Computed values

MgNi2WO6 in R3 by r²SCAN+U → net spin moment 0.0 μB per atom
HfZrTiIn in P4/nmm by r²SCAN → net spin moment 0.0 μB per atom
LiSr2PtO6 in P21/c by r²SCAN → net spin moment 0.0 μB per atom
CrZrF6 in I4/mmm by r²SCAN+U → net spin moment 0.0 μB per atom
PuTcB4 in Pbam by r²SCAN → net spin moment 0.0 μB per atom
K2CoBr5 in I4mm by r²SCAN+U+rVV10 → net spin moment 0.2 μB per atom
Ra2YReO6 in Fm-3m by r²SCAN → net spin moment 0.0 μB per atom
ZrTiCuGa in F-43m by r²SCAN → net spin moment 0.0 μB per atom
C24H24FeN6O2Se2 in P-1 by r²SCAN+rVV10 → net spin moment 0.1 μB per atom
Yb2Ni21B6 in Fm-3m by r²SCAN → net spin moment 0.1 μB per atom
Sr3Ca4Bi4 in Immm by r²SCAN+rVV10 → net spin moment 0.2 μB per atom
Mn4Sb3 in C2/m by r²SCAN → net spin moment 0.5 μB per atom